At the r²SCAN level, the (110) surface plane of ErCd<sub>3</sub> (space group Cmcm, no. 63) (top layer Cd, then Cd and Cd) shows a tensile surface stress averaged over directions of 0.7 N/m.

According to r²SCAN, the (001) surface plane of Ruddlesden-Popper strontium orthotitanate (space group I4/mmm, no. 139) (top layer O, then Sr) has a tensile surface stress averaged over directions of 1.4 N/m.

At the r²SCAN level, the (2-1-19) surface plane of CuAsO<sub>3</sub> (space group R-3, no. 148) (top layer CuAsO<sub>2</sub> (out of Cu<sub>2</sub>As<sub>2</sub>O<sub>5</sub>), then O) shows a tensile surface stress averaged over directions of 0.2 N/m.

According to r2SCAN+U, the (12-1) surface plane of La<sub>3</sub>WO<sub>7</sub> (space group P2<sub>1</sub>/m, no. 11) (top layer a half layer of O, then O and O) has a tensile surface stress averaged over directions of 0.8 N/m.

At the r²SCAN level, the (111) surface plane of D03 TaW<sub>3</sub> (top layer a half layer of Ta, then W) shows a tensile surface stress averaged over directions of 3.4 N/m.

At the r²SCAN level, the (110) surface plane of Pd<sub>2</sub>B (space group Pnnm, no. 58) (top layer Pd, then Pd and 2 B) shows a tensile surface stress averaged over directions of 1.6 N/m.

According to r²SCAN, the (010) surface of Mg5Pd6Si (space group Cmmm) (ending in 2 Mg over 2 Pd) has a tensile surface stress averaged over directions of 1.3 N/m.

According to r²SCAN, the (101) surface plane of ZrAl3-type MgPd<sub>3</sub> (top layer a half layer of Pd, then Mg, Pd and Pd) has a tensile surface stress averaged over directions of 1.4 N/m.

At the r²SCAN level, the (111) surface plane of Ru<sub>2</sub>MnAl (space group Fm-3m, no. 225) (top layer a half layer of Mn, then Ru) shows a tensile surface stress averaged over directions of 1.8 N/m.

According to r²SCAN, the (0001) surface plane of Zr<sub>5</sub>Ge<sub>3</sub>N (space group P6<sub>3</sub>/mcm, no. 193) (top layer a half layer of Zr<sub>2</sub>N, then Zr<sub>3</sub>Ge<sub>3</sub>) has a tensile surface stress averaged over directions of 1.1 N/m.

At the r²SCAN level, the (111) surface plane of L12 MgAg<sub>3</sub> (space group Pm-3m, no. 221) (top layer MgAg<sub>3</sub>, then MgAg<sub>3</sub>) shows a tensile surface stress averaged over directions of 1.1 N/m.

According to r²SCAN, the (103) surface of SmCu2Ge2 (space group I4/mmm) (ending in Cu over Ge) has a tensile surface stress averaged over directions of 0.3 N/m.

According to r²SCAN, the (20-1) surface of AgCu3F6 (space group C2/m) (ending in 2 F over F, pattern: 2 of 2 that end so) has a tensile surface stress averaged over directions of 1.1 N/m.

According to r²SCAN, the (011) surface plane of Sr<sub>3</sub>Si<sub>4</sub>P<sub>6</sub> (space group P2<sub>1</sub>/m, no. 11) (top layer Sr, then Sr and SiP<sub>2</sub>) has a tensile surface stress averaged over directions of 0.0 N/m.

According to r²SCAN, the (011) surface plane of SrAu<sub>2</sub> (space group Imma, no. 74) (top layer SrAu, then Au) has a tensile surface stress averaged over directions of 0.2 N/m.

According to r²SCAN, the (021) surface plane of Ba<sub>2</sub>BiZrO<sub>6</sub> (space group P-1, no. 2) (top layer O, then O and O) has a tensile surface stress averaged over directions of 1.4 N/m.

At the r²SCAN level, the (10-10) surface plane of Y<sub>2</sub>In (space group P6<sub>3</sub>/mmc, no. 194) (top layer YIn, then 2 Y) shows a tensile surface stress averaged over directions of 1.4 N/m.

At the r²SCAN level, the (10-11) surface plane of Ti<sub>5</sub>Si<sub>3</sub>B (space group P6<sub>3</sub>/mcm, no. 193) (top layer a half layer of Ti<sub>2</sub>B, then TiSi) shows a tensile surface stress averaged over directions of 1.4 N/m.

According to r²SCAN, the (110) surface of LaZn4 (space group Cmcm) (ending in Zn over 2 Zn) has a tensile surface stress averaged over directions of 0.5 N/m.

According to r²SCAN, the (150) surface plane of SrSn<sub>4</sub> (space group Cmcm, no. 63) (top layer SrSn, then 6 Sn) has a tensile surface stress averaged over directions of 0.4 N/m.

According to r²SCAN, the (10-1) surface plane of Na<sub>6</sub>Be<sub>8</sub>O<sub>11</sub> (space group P-1, no. 2) (top layer Na, then Na and O) has a tensile surface stress averaged over directions of -0.2 N/m.

At the r²SCAN level, the (001) surface plane of TmCuAs<sub>2</sub> (space group P4/nmm, no. 129) (top layer a half layer of As, then Tm) shows a tensile surface stress averaged over directions of 0.0 N/m.

At the r2SCAN+rVV10 level, the (010) surface of Sr2BiGeS5 (space group Cmc21) (ending in S over S) shows a tensile surface stress averaged over directions of -0.3 N/m.

At the r²SCAN level, the (001) surface plane of Mo<sub>3</sub>CoB<sub>3</sub> (space group Cmcm, no. 63) (top layer a half layer of Co, then MoB) shows a tensile surface stress averaged over directions of 3.5 N/m.

According to r2SCAN+rVV10, the (13-3) surface plane of lithium tetrabromogallate (space group P2<sub>1</sub>/c, no. 14) (top layer 0.5 Br (out of LiGaBr<sub>4</sub>), then a half layer of LiGaBr<sub>4</sub>, LiGaBr<sub>3.5</sub> (out of LiGaBr<sub>4</sub>) and LiGaBr<sub>4</sub>) has a tensile surface stress averaged over directions of 0.0 N/m.

At the r²SCAN level, the (001) surface plane of YRu<sub>4</sub>B<sub>4</sub> (space group I4<sub>1</sub>/acd, no. 142) (top layer 2 B, then 2 Ru) shows a tensile surface stress averaged over directions of 3.7 N/m.

According to r²SCAN, the (20-1) surface plane of FeCr<sub>2</sub>Te<sub>4</sub> (space group C2/m, no. 12) (top layer Te, then Cr) has a tensile surface stress averaged over directions of 0.7 N/m.

At the r2SCAN+rVV10 level, the (010) surface of La3InTe6 (space group Cmc21) (ending in 2 Te over Te) shows a tensile surface stress averaged over directions of 0.8 N/m.

According to r²SCAN, the (001) surface plane of HfMnSi (space group Pnma, no. 62) (top layer Mn, then Si) has a tensile surface stress averaged over directions of 1.0 N/m.

At the r2SCAN+rVV10 level, the (10-10) surface plane of melonite (nickel ditelluride) (top layer Te, then Ni) shows a tensile surface stress averaged over directions of 0.7 N/m.

According to r²SCAN, the (11-20) surface plane of Sr<sub>2</sub>Zn<sub>2</sub>Sb<sub>2</sub>O (space group P6<sub>3</sub>/mmc, no. 194) (top layer Sr<sub>2</sub>Zn<sub>2</sub>Sb<sub>2</sub>O, then Sr<sub>2</sub>Zn<sub>2</sub>Sb<sub>2</sub>O) has a tensile surface stress averaged over directions of 0.3 N/m.

According to r²SCAN, the (010) surface plane of CuZnGaSe<sub>3</sub> (space group Cm, no. 8) (top layer CuZnGaSe<sub>3</sub>, then CuZnGaSe<sub>3</sub>) has a tensile surface stress averaged over directions of 0.5 N/m.